At the r²SCAN on HSE06 geometries level, Ni on Zr's site in monoclinic ZrO2 (P21/c) (charge +1, spin 1/2, about C1 symmetry, nucleus: Zr with 7 O at 2.03 to 2.47 Å, 2.47 Å from the atom with the most spin) (remark: hardly checked against measurements for such a metal; a lower, rearranged state exists; the isotropic part is numerically unsure by about 3 MHz; the isotropic part lacks core polarization; in a test radical the isotropic part was over 25% off the all-electron value) shows an isotropic component of the ⁹¹Zr hyperfine tensor of 6.56 MHz. At the HSE06 level, Ag on Hf's site in HfZrO4 (Pc) (polar orthorhombic phase, Hf and Zr in alternate (001) planes, charge 0, spin 1/2, about C1 symmetry, nucleus: Zr with 7 O at 2.02 to 2.27 Å, 2.1 Å from the atom with the most spin) (remark: hardly checked against measurements for such a metal; the isotropic part is numerically unsure by about 3 MHz; the isotropic part lacks core polarization) shows an isotropic component of the ⁹¹Zr hyperfine tensor of 13.3 MHz.